First-principles data

Calculations on Ca2In2O5 (Ima2) with PBEsol yield a volume of 14.0 Å³/atom.
Calculations on LiRh (P-6m2) with LDA yield a density of states within about 0.2 eV of the Fermi level of 0.728 states/eV per atom and a mean Fermi velocity of 4.512 10⁵ m/s.
Calculations on bcc W with r2SCAN yield a density of states within about 0.2 eV of the Fermi level of 0.393 states/eV per atom, a mean Fermi velocity of 8.689 10⁵ m/s, a shear modulus (Hill average) of 159.9 GPa, a Young's modulus (Hill average) of 411.3 GPa, an elastic constant C11 of 552.6 GPa and an elastic constant C12 of 204.7 GPa. Experimentally, it has a shear modulus of 160 GPa (bcc, polycrystal), a Young's modulus of 410 GPa (bcc, 293 K), a C11 of 523.3 GPa (single crystal, 298 K) and a C12 of 204.5 GPa (single crystal, 300 K, adiabatic).
With PBE+D3(BJ), we obtain for a sheet of BP a lowest optical phonon at the zone centre (negative if imaginary) of 297.7 cm⁻¹.
Calculations on Al2InGaO6 (P-3m1) with LDA yield a lattice constant a of 3.139 Å, a lattice constant c of 11.73 Å, a density of 5.549 g/cm³, a mean distance to the nearest neighbour of 1.900 Å, a shortest distance from Ga to its first shell of neighbours of 2.045 Å and a longest distance from Ga to its first shell of neighbours of 2.045 Å.
With SevenNet-0 (machine-learned potential), we obtain for Sr3Hf2NbO9 (P4/mmm) (remark: without LO-TO splitting) a highest zone-center phonon of 697 cm-1.
With PBE+D3(BJ), we obtain for WMo3S8 (P-6m2) (+2% biaxial strain in the (0001) plane) a strain normal to the (0001) plane of -0.650 %.
With PBE, we obtain for MgZn5O6 (Cm) (+0.8% biaxial strain in the (001) plane) a lattice constant a of 12.09 Å, a lattice constant b of 3.320 Å, a lattice constant c of 7.699 Å, a density of 4.970 g/cm³, a mean distance to the nearest neighbour of 2.002 Å and a shortest distance from O to its first shell of neighbours of 1.987 Å.
Calculations on CsCl-type RuAl (-1.5% biaxial strain in the (111) plane) with PET-MAD-S 1.6 (machine-learned potential) yield a lowest optical phonon at the zone centre (negative if imaginary) of 312.2 cm⁻¹.
Calculations on GeSiO3 (Pm-3m) with r2SCAN yield a formation energy of -1.82 eV/atom.
With PBE, we obtain for FeWSn2 (P21) (+2.4% biaxial strain in the (010) plane) a magnetic moment of 0.54 μB/atom.
Calculations on Al2AsP (P-4m2) (-3% uniaxial strain along [001]) with GFN1-xTB (tight binding) yield a volume of 21.3 Å³/atom.
Calculations on hcp K (P63/mmc) with MACE-MPA-0 (machine-learned potential) (remark: without LO-TO splitting) yield a highest zone-center phonon of 54 cm-1.
With PBEsol, we obtain for Ta5Hf3C8 (R-3m) a density of 14.02 g/cm³, a mean distance to the nearest neighbour of 2.238 Å, a lattice constant a of 3.178 Å, a lattice constant c of 62.41 Å and a mean distance from the Hf site to its 6 nearest neighbours of 2.282 Å.
Calculations on double perovskite Sr2MgWO6 (I4/m) with PBE yield an electron effective mass of 1.24 m_e.
Calculations on Bi2LuAlO6 (P4/mmm) with CHGNet 0.3.0 (machine-learned potential) yield a lowest optical phonon at the zone centre (negative if imaginary) of -272.2 cm⁻¹.